First-principles data

- monoclinic HfZr2Ti2N5 (C2/m): revPBE density of states N(E) averaged over approximately EF ± 0.4 eV 0.370 states/eV per atom
- tetragonal WRuN (P4/nmm), C_N defect, doped with 25% carbon: revTPSS density of states N(E) averaged over approximately EF ± 0.4 eV 0.629 states/eV per atom
- MgCu2 (Fd-3m): r²SCAN density of states N(E) averaged over approximately EF ± 0.4 eV 0.366 states/eV per atom
- ullmannite-type PdSbS (P2_13): PBEsol density of states N(E) averaged over approximately EF ± 0.4 eV 0.402 states/eV per atom
- tetragonal Sc2PCl3 (P4/mmm): LDA (remark: doubtful) density of states N(E) averaged over approximately EF ± 0.4 eV 0.308 states/eV per atom
- CdI2-type FeI2, V_I× defect, 24-site supercell: r2SCAN+rVV10 density of states N(E) averaged over approximately EF ± 0.4 eV 0.548 states/eV per atom, spin polarisation near the Fermi level -39.61 %, total magnetization of the cell 0.760 μB, largest single-site spin moment (m_max) 3.481 μB
- cubic PtInAl (F-43m), Al_Pt× defect, 24-site supercell: vdW-DF-cx density of states N(E) averaged over approximately EF ± 0.4 eV 0.368 states/eV per atom
- trigonal TiSnSe4 (P-3m1): PW91 density of states N(E) averaged over approximately EF ± 0.4 eV 0.285 states/eV per atom